Simulation summary

Crystal; Case; Theory; Remark; Result
C2H5N4 monocation in an aqueous medium; "singlet, protonated at ring N ×2; ligand, in any protonation state: 3-amino-1,2,4-triazole"; B3LYP-D4/C-PCM with 12 explicit outer waters; -; "average number of H-bonds donated to outer-shell waters 4; avg. no. of H-bonds accepted from outer H₂O 1.7"
gas-phase dissociative electron attachment e⁻ + Se(vinyl)Cl → SeCl⁻ + C2H3; -; B2GP-PLYP-D3(BJ)//ωB97X-D3(BJ); not checked against measurements; thermodynamic energy threshold E_thr at 0 K 0.65 eV